formula, space group, case, theory, remark, result
diffusion of the Al interstitial or interstitialcy along the Σ7 (321)[-111] symmetric tilt grain boundary in diamond-cubic Si, -, charge state +1, DFT-PBEsol, not checked against measurements; no finite-size charge correction, migration energy along [-111] 0.46 eV; migration energy along [1-45] 0.46 eV
gaseous SiCl(OtBu), -, name: (tert-butoxo)chlorosilicon, ωB97M-V//ωB97X-D3(BJ), not checked against measurements, ionization energy (adiabatic) 8.76 eV
zinc-blende SiGe, F-43m, "C on Si's site next to interstitial H, an ordered alloy, in its lowest form at each charge", DFT-r2SCAN, not checked against measurements, "minimum principal component of the elastic dipole tensor for q = 0 (positive = expansive) -8.8 eV; intermediate principal elastic dipole component, charge 0 (sign convention: positive = expansive) -8.8 eV; highest principal component of the elastic dipole tensor, P_max (charge state 0, positive for expansion of the host) 5.9 eV"
Al (aluminum), Fm-3m, "point defect N_i, energetically preferred site, N with 4 neighboring Al, referenced to N2 gas", DFT-r2SCAN, this method missed its lab check on heats of solution, solution energy E_sol excluding zero-point energy -0.82 eV; solution energy E_sol including zero-point energy -0.79 eV
isolated neutral H–Hg atom pair, -, "lowest electronic state found, classical scattering, repulsive part of the potential, vs. center-of-mass energy", scalar-relativistic CCSD(T), not checked against measurements, momentum transfer cross-section σmt at a collision energy of 100 eV 1.23 Å²; momentum transfer cross-section σmt at a collision energy of 300 eV 0.612 Å²; momentum transfer cross-section σmt at a collision energy of 1000 eV 0.239 Å²; momentum transfer cross-section σmt at a collision energy of 3000 eV 0.0877 Å²
"conversion of surface-bound cyclo[C(CH2CH3)(O)CHCHCHCH] to cyclo[C(CH2CH3)(O)CCHCHCH] by O adatoms, with OH* as co-product, on Ru(10-15)", -, -, harmonic transition-state theory on RPBE//rev-vdW-DF2, -, "log10 of the forward rate coefficient in s⁻¹ per surface site at 200 °C, for unit coverages of the reactants -5.3; log10 of the forward rate coefficient in s⁻¹ per surface site at 300 °C, for unit coverages of the reactants -2.1; log10 of the forward rate coefficient in s⁻¹ per surface site at 400 °C, for unit coverages of the reactants 0.2; log10 of the backward rate constant in site⁻¹ s⁻¹ at 300 °C and unit coverages 1.4"
zinc-blende boron nitride, -, "point defect Cu_i, charge state -1, free-carrier scattering neglected, defect concentration 1 × 10²⁰ cm⁻³, T = 300 K, RTA", HSE06 (partly with r2SCAN force constants) + T-matrix and Boltzmann transport, "the same calculation in r2SCAN missed its lab check on dopants that give free carriers; the defect's scattering is probably a little low; from a small supercell, whose images affect the defect strongly", frequency at which the cumulative κL reaches 50% of its total 9.0 THz; MFP below which phonons contribute 50% of the lattice thermal conductivity 87 nm
amorphous Al2O3 surface bearing 7.2 OH groups per nm², -, "Mo(CO)6 adsorbed on a full inhibitor layer of 1,2,4-triazole (bound by triazole + OH* → C2H2N3* + H2O; 2.7 per nm²), in-plane cell area 1.11 nm²", rev-vdW-DF2//r2SCAN+rVV10, not checked against measurements; one patch of a glass that a learned potential made; the slab has a lower form, "molecular E_ads, negative for exothermic adsorption -0.64 eV"
amorphous In-Zn oxide (In:Zn = 1:2), -, "Zn atom (neighbours O at 1.93, 2.03, 2.05 and 2.10 Å; H at 1.76 Å; nearest metal In at 3.02 Å; 1.76 Å from the defect) at interstitial H (charge 0; as H on metal; nearest metals Zn at 1.8 Å, Zn at 1.8 Å, In at 3.0 Å, In at 3.1 Å and Zn at 3.2 Å)", LAK on r2SCAN geometries, a learned potential made the glass; the structure isn't a minimum in HSE06; the isotropic part lacks core polarization; this form is never the stable one in HSE06, contact hyperfine coupling to the Zn-67 nucleus -35.7 MHz; smallest-magnitude principal component of the zinc-67 hyperfine interaction -20.9 MHz; ⁶⁷Zn hyperfine tensor eigenvalue of second-largest magnitude -34.5 MHz; principal value of A(⁶⁷Zn) with the largest magnitude -51.8 MHz
gas-phase reaction MoO2(NH2)2 → MoO2(NH2) + NH2, -, -, a collision-limit estimate on PBE0-D3(BJ), not checked against measurements, common logarithm of an upper bound on the high-pressure-limit rate constant in s⁻¹ at 200 °C -21.7; common logarithm of an upper bound on the high-pressure-limit rate constant in s⁻¹ at 300 °C -14.7; common logarithm of an upper bound on the high-pressure-limit rate constant in s⁻¹ at 400 °C -9.8
TiCl4 on fluorinated rutile TiO2(110) (5.2 terminal F and 5.2 bridging F per nm²), -, "adsorbed as the whole molecule, 0.87 per square nanometre", r2SCAN+rVV10, "the surface is metastable, as it has a lower form", sum of the net atomic Bader charges over the adsorbate 0.04 e; adsorbate-induced shift of the vacuum level 0.07 eV
low-density a-InGaZnO4 (ρ = 4.75 g/cm³), -, "11 O atoms (those within 4 Å of the defect) at an O vacancy holding one H (charge -1; as H on metal; the missing O was bonded to 1 In and 3 Zn; nearest metals Zn at 1.7 Å, In at 2.0 Å, Zn at 2.3 Å, Zn at 3.1 Å and Zn at 3.2 Å)", DFT-r2SCAN, "not checked against measurements; a learned potential made the glass; it may ionize in a larger cell; metals trap two of the electrons, and in HSE06 such forms are almost never as stable as charge +1; without the cell's charged background, about 0.2 eV higher per unit of positive charge", mean initial-state ΔEB(O 1s) relative to the same atoms with no defect 0.10 eV
the gas-phase reaction Zn(SiCl3)Cl → ZnCl + SiCl3, -, -, a collision-limit estimate on r2SCAN-D4//PBE0-D3(BJ), not checked against measurements, common logarithm of an upper bound on the high-pressure-limit rate constant in s⁻¹ at 200 °C -12.1; common logarithm of an upper bound on the high-pressure-limit rate constant in s⁻¹ at 300 °C -6.7; common logarithm of an upper bound on the high-pressure-limit rate constant in s⁻¹ at 400 °C -3.0
"methyl-terminated amorphous SiO2 with residual OH (2.8 Si-CH3 and 1.4 OH per nm²), a model of SiOCH", -, "reaction Ru(chd)(CO)3 → Ru(chd)(CO)2* + CO (Ru(chd)(CO)3 = tricarbonyl(1,3-cyclohexadiene)ruthenium) at a full inhibitor layer of acetic acid (bound by AcOH + OH* → C2H3O2* + H2O; 0.7 per nm²), A = 1.45 nm², P = 10 Pa", transition-state theory on rev-vdW-DF2//r2SCAN+rVV10, not checked against measurements; an unconfirmed saddle; one patch of a glass that a learned potential made; the slab may have a lower form; with estimated vibrations, "log10 of the net rate per site in s⁻¹ at 150 °C, ignoring competing reactions -13.4; log10 of the net rate per site in s⁻¹ at 250 °C, ignoring competing reactions -10.9; log10 of the net rate per site in s⁻¹ at 350 °C, ignoring competing reactions -9.2"
substitutional S on the Al sublattice at the L12 Al3Sc Σ11[1-10](113) STGB, -, one solute per 1.11 nm² of boundary area, DFT-PBEsol, not checked against measurements, "Rice-Wang strengthening energy per solute atom (positive = strengthening, negative = embrittling), solute in its most stable site on either fracture surface -1.03 eV"
the aqueous cleavage of the Si-O bond of Si(CH3)3-OSiH3 (a cluster model of a low-k organosilicate) by HF, -, "3 further explicit waters, etchant at 1 mol/L, associative path", DLPNO-CCSD(T)/CBS//B3LYP-D4 plus ωB97M-V/SMD solvation, this method missed its lab check; the change with temperature is unreliable, log10 of the pseudo-first-order Eyring rate constant per bond in s⁻¹ at 80 °C and 1 mol/L etchant -6.6